We ran r2SCAN on Sm$_2$BiO$_2$ in I4/mmm and found that its average atomic basin volume of samarium from Bader analysis is 17.6 Å³, its average atomic basin volume of bismuth from Bader analysis is 45.5 Å³ and its average atomic basin volume of oxygen from Bader analysis is 13.3 Å³. We ran HSE06 on Rb$_2$H(BH$_4$) in Imm2 and found that its computed band gap E$_g$ is 4.84 eV. When Ca$_5$Rh$_3$ in P6$_3$/mcm is calculated with r2SCAN, the imaginary part of the dielectric constant due to interband transitions at 3 eV is 11 and the imaginary part of the dielectric constant due to interband transitions at 5 eV is 3.3. We ran r2SCAN on Rh$_6$IrZn in P4/mmm and found that its Rh–Ir nearest-neighbor distance is 2.67 angstrom, its Rh–Rh nearest-neighbor distance is 2.67 angstrom and its Rh–Zn nearest-neighbor distance is 2.69 angstrom. When K$_2$NaIrF$_6$ in I4/m is calculated with r2SCAN, the hole effective mass m$_h$* in the (001) plane is 13 mₑ and the hole mass parallel to the c-axis is 14 mₑ. We ran r2SCAN with spin–orbit coupling on CaCeAg$_2$Cl$_8$ in P2/m and found that its valence-band spin splitting is 0.00 meV, its valence-band linear Rashba/Dresselhaus spin-splitting coefficient is 0.00 eV Å, its spin splitting Δ$_{CB}$ is 0.00 meV and its conduction-band spin-splitting coefficient α is 0.00 eV Å. We ran r2SCAN on Pd12AlBi3 in P4/mmm and found that its L* is 85, its a* value is -1, its b* value is 1 and its chroma C* is 1. We ran r2SCAN on Ca$_4$Mg$_3$Zn$_2$ in C2/m and found that its E$_{form}$ is -0.12 eV per atom. When Mg$_4$Ag$_5$ in P6$_3$/mcm is calculated with r2SCAN, the real permittivity ε′ at 633 nm is -18 and the imaginary part of the dielectric constant at a wavelength of 633 nm is 14. When Mn$_3$PtO$_8$ in R-3m is calculated with r2SCAN+U+rVV10, the modulus of rigidity is 50.6 GPa, the elastic modulus (E) is 125 GPa, the Poisson's ratio is 0.24, the ρ is 6.24 g cm⁻³, the bulk modulus is 48.6 GPa and the A^U is 9.6. We ran r2SCAN+rVV10 on ordered Cs$_{0.5}$Li$_{0.5}$TlCl$_4$ in R32 and found that its hole effective mass m$_h$* in the (001) plane is 2.2 mₑ and its hole mass parallel to the c-axis is 6.1 mₑ. When Ca$_2$Pt$_3$ZnSi$_4$ in P-4m2 is calculated with r2SCAN, the hyperbolic spectral bandwidth Δ(ħω) is 0.00 eV and the avg. Im ε$_{inter}$ for λ from 800 to 2500 nm is 30. We ran r2SCAN on La$_{12}$Co$_5$Zn in Immm and found that its volume is 27.5 Å³/atom. We ran r2SCAN+rVV10 on KSrCu$_2$Cl$_6$ in P-1 and found that its net spin moment is 0.10 Bohr magnetons per atom. When SrMg$_3$Au in P2$_1$/m is calculated with r2SCAN, the modulus of rigidity is 9.6 GPa, the elastic modulus (E) is 26.5 GPa, the Poisson's ratio is 0.38, the ρ is 4.64 g cm⁻³, the bulk modulus is 36.8 GPa and the A^U is 11. We ran r2SCAN shifted to the HSE06 gap on Zn2GaCr3Se8 in R-3m and found that its ordinary refractive index at 589 nm is 3.89 and its n$_c$(589 nm) is 4.01.